Calculated properties

compound	symmetry	system	functional	volume [Å³ per atom]
Ru1 S6 Sr2 Ti1	I4/m	-	PW91	20.7
Ti2SiGe	P-6m2	+1% biaxial strain in the (11-20) plane	DFT (PBEsol)	17.0